Simulation summary

Crystal	Case	Method	Remark	Smallest bond length d(Hf–C) [Å]	Maximum bond distance r_max(Hf–C) [Å]	Vertical position with respect to the top non-H surface atom prior to adsorption [Å]
amorphous SiO2 with 4.1 OH per nm²	Hf atom (in a molecule with no bond to the surface; bonded to 12 C) of intact adsorbed HfCp2Me2, coverage 0.69 per nm²	r²SCAN+rVV10	one small patch, and a learned potential made the glass; the surface is metastable, as it has a lower form	2.24	2.54	0.8